Crystal; Space group; Functional; Result; expt.
Cs2CrSe2; Immm; DFT (r2SCAN); "density ρ 4.65 g/cm3; formation energy ΔEcp relative to the most competing phases -14 meV atom⁻¹; energy of cohesion 3.10 eV atom⁻¹"; -
Y2PtGe6; Amm2; DFT (r2SCAN); "density ρ 7.41 g/cm3; formation energy ΔEcp relative to the most competing phases 94 meV atom⁻¹; energy of cohesion 4.70 eV atom⁻¹; total DOS at the Fermi energy 0.23 per eV per atom"; -
Na3GdO3; Pmmm; DFT (r2SCAN); "density ρ 4.23 g/cm3; formation energy ΔEcp relative to the most competing phases 49 meV atom⁻¹; energy of cohesion 4.47 eV atom⁻¹"; -
K2CrCl4F2; C2/m; r2SCAN+U; density ρ 2.48 g/cm3; -
CoBeSi; Fdd2; DFT (r2SCAN); "density ρ 5.50 g/cm3; energy of cohesion 4.68 eV atom⁻¹; total DOS at the Fermi energy 0.48 per eV per atom"; -
β-USi2; P6/mmm; DFT (r2SCAN); "density ρ 8.83 g/cm3; energy of cohesion 5.35 eV atom⁻¹; total DOS at the Fermi energy 0.67 per eV per atom"; density 9.25 g/cm³ (β, hexagonal, theoretical density)
OsGeP4; C2/c; DFT (r2SCAN); "density ρ 6.56 g/cm3; formation energy ΔEcp relative to the most competing phases 64 meV atom⁻¹; energy of cohesion 4.58 eV atom⁻¹"; -
Fe2O(AsO4); C2/c; r2SCAN+U; "density ρ 4.60 g/cm3; formation energy ΔEcp relative to the most competing phases 29 meV atom⁻¹"; -
Mg3BiN; Pm-3m; DFT (r2SCAN); "density ρ 5.79 g/cm3; formation energy ΔEcp relative to the most competing phases -12 meV atom⁻¹; energy of cohesion 3.08 eV atom⁻¹"; -
CdSi4P4Cl2; P-3m1; r2SCAN+rVV10; "density ρ 2.95 g/cm3; energy of cohesion 3.89 eV atom⁻¹"; -
Sr2NiIrO6; R-3; r2SCAN+U; density ρ 7.12 g/cm3; -
ThMn2C2; P-3m1; DFT (r2SCAN); "density ρ 8.91 g/cm3; energy of cohesion 5.70 eV atom⁻¹; total DOS at the Fermi energy 0.363 per eV per atom"; -
Rh2SbTe2; P63/mmc; r2SCAN+rVV10; "density ρ 8.76 g/cm3; formation energy ΔEcp relative to the most competing phases 43 meV atom⁻¹; energy of cohesion 4.35 eV atom⁻¹; total DOS at the Fermi energy 0.40 per eV per atom"; -
Rb2LiCoF6; R-3m; r2SCAN+U; "density ρ 4.21 g/cm3; formation energy ΔEcp relative to the most competing phases -22 meV atom⁻¹"; -
lanthanum diantimonide; Cmce; DFT-PBE; "density ρ 6.81 g/cm3; formation energy ΔEcp relative to the most competing phases -7 meV atom⁻¹; energy of cohesion 4.09 eV atom⁻¹; total DOS at the Fermi energy 0.34 per eV per atom"; -
Li2NiMn3O8; R-3m; DFT-PBE; "density ρ 4.38 g/cm3; formation energy ΔEcp relative to the most competing phases 14 meV atom⁻¹; energy of cohesion 4.92 eV atom⁻¹; total DOS at the Fermi energy 0.05 per eV per atom"; -
TlScSb2O8; Imm2; r2SCAN+rVV10; "density ρ 6.98 g/cm3; energy of cohesion 4.83 eV atom⁻¹"; -
lithium iron phosphate; P4/n; r2SCAN+U+rVV10; "density ρ 2.72 g/cm3; formation energy ΔEcp relative to the most competing phases 130 meV atom⁻¹"; LiFePO4 (triphyline, Pnma): density 3.58 g/cm³ (Fe end member, specific gravity)
Tl4Te3S8; R-3m; DFT-PBE; "density ρ 6.02 g/cm3; formation energy ΔEcp relative to the most competing phases 119 meV atom⁻¹; energy of cohesion 2.71 eV atom⁻¹; total DOS at the Fermi energy 0.19 per eV per atom"; -
ZrCrP; Pnma; DFT (r2SCAN); "density ρ 6.27 g/cm3; formation energy ΔEcp relative to the most competing phases 21 meV atom⁻¹; energy of cohesion 5.20 eV atom⁻¹; total DOS at the Fermi energy 0.26 per eV per atom"; -
potassium hexafluoromolybdate(III); Fm-3m; DFT (r2SCAN); "density ρ 2.98 g/cm3; energy of cohesion 4.21 eV atom⁻¹"; density 3.23 g/cm³ ((NH4)3FeF6 type)
lithium manganese(III) oxide; Pmmn; r2SCAN+U; "density ρ 4.23 g/cm3; formation energy ΔEcp relative to the most competing phases 10 meV atom⁻¹"; density 4.2 g/cm³ (orthorhombic)
Hf3Zr5N; P3m1; DFT (r2SCAN); "density ρ 8.86 g/cm3; formation energy ΔEcp relative to the most competing phases 19 meV atom⁻¹; energy of cohesion 6.28 eV atom⁻¹; total DOS at the Fermi energy 0.58 per eV per atom"; -
LiAu3S2; Ibam; r2SCAN+rVV10; "density ρ 8.81 g/cm3; energy of cohesion 3.62 eV atom⁻¹"; -